Simulation summary

We ran r²SCAN+U on C2 Mn1 O6 Rb1 (space group P1̄, No. 2) and found that its CBM effective mass is 15.00 mₑ.

When Cl3 F1 H2 K6 (space group C2/m, No. 12) is calculated with r²SCAN+rVV10, the CBM effective mass is 0.98 mₑ.